Calculated properties

| compound | space group | system | method | remark | result |
|---|---|---|---|---|---|
| HZn2BO4 | P2_1 | neutral V_B defect, calculated in a cell of 32 atoms | DD-r2SCANH | - | computed energy gap between occupied and unoccupied states 5.607 eV; total magnetization of the cell 1 μB; largest single-site spin moment (m_max) 0.775 μB |
| BeHg3Te4 | Amm2 | Ag substituting for Hg (site 2 of 2), 1 in 12 | r2SCAN+D4 | - | energy of substitution 0.4 eV |
| GaAgSr2 | Amm2 | - | PBEsol | without LO-TO splitting | highest-frequency Γ mode without LO–TO splitting 151 1/cm |
| NiPt2Fe | - | thin film exposing the (100) face, ~9 Å thick, outermost Fe replaced by Ru | rev-vdW-DF2 | - | total magnetic moment per atom 0.8 μB per atom |
| LiCsSeO4(110) | F-43m | film 14.4 angstroms in thickness | PBEsol | - | computed band-gap energy 3.6 eV |
| Zr3Sr2O8 | C2/m | H_O defect (site 1 of 3), sublattice concentration 1/16 | HSE06 | - | lattice constant a 11.83 angstrom; unit-cell edge length b 6.647 angstrom; c lattice constant 5.435 angstrom; doped-site bond distance d_avg, averaged over the 3 nearest neighbours 2.238 angstrom; ΔV/V (per-atom volumes) 0.419 % |
| Ga3PdSc4(110) | P4/mmm | film 9.4 angstroms in thickness | r2SCAN | - | average nearest-neighbor distance 2.824 angstrom; height difference between the highest and lowest nuclei in the film 7.273 angstrom; minimum distance between any two atoms 2.636 angstrom |
| PtNbGe(11-20) | P-6m2 | film 8.6 angstroms in thickness | LDA | - | WF 5.0 eV |
| Ba2PbF6 | Immm | (100) surface, 4.3 Å film | HISS | doubtful: it includes the strain energy of another functional's geometry | specific surface energy 0.3 J m⁻² |
| magnesium heptaboride | C2/m | N_B defect (site 2 of 5), sublattice concentration 1/56 | r2SCAN+SOC | - | energy of substitution 0.3 eV |
| Rh4YGe2(001) | P4_2/mnm | film 9.6 angstroms in thickness | PET-OMAD-S (machine-learned potential) | - | specific surface energy 2.0 J m⁻² |
| ZrAsS(100) | Immm | film 7.2 angstroms in thickness | MS0 | - | WF 4.2 eV |